Computed values

With DFT-LDA, we obtain for Ca2SO (No. 123) (remark: doubtful: it includes the strain energy of another functional's geometry) an alloy formation enthalpy from the Fm-3m parent compounds CaS and CaO of 297.9 meV per atom.

With PET-OMAD-S (machine-learned potential), we obtain for Ca4S3O (Pm-3m) (remark: doubtful: the cell and its end members may not have kept one structure) an alloy formation enthalpy from the Fm-3m parent compounds CaS and CaO of 178.4 meV per atom.